DFT results

Formula  Case  Functional  d(Al–F) for the bond formed by the reaction [Å]  Mayer bond order of the new Al–F bond made by the reaction
intermediate formed when RhH2F4 undergoes gas-phase ligand exchange with AlH3 to yield RhH3F3 and AlH2F  S = 3/2, reacting bonds limited to Rh-F (old) and Al-F (new)  ωB97X-D3(BJ)  1.77  0.66
product-side complex on the gas-phase ligand-exchange pathway from SiF2(CH3)2 + Al(CH3)3 to SiF(CH3)3 + Al(CH3)2F  calculated as a singlet  ωB97X-D3(BJ)  1.70  0.93